Pd7Ni3 (space group C2/m) by N12 => cell volume per atom 13.6 Å³ per atom
VCo (space group P4/nmm) by PET-OMat-S (machine-learned potential) => cell volume per atom 12.0 Å³ per atom
Br (bromine) (space group I4/mmm) by rVV10 => density 4.527 g/cm³, mean NN distance 2.889 Å, unit cell dimension a 2.889 Å, cell length c 7.021 Å, minimum distance from Br to any other atom 2.889 Å; vs observed: Br2 (orthorhombic, Cmce): density 4.2 g/cm³ (0 K)
Zr3Mo13 (space group Amm2) by r2SCAN+SOC => near-Fermi-level density of states (DOS, window half-width ≈ 0.4 eV) 0.635 states/eV per atom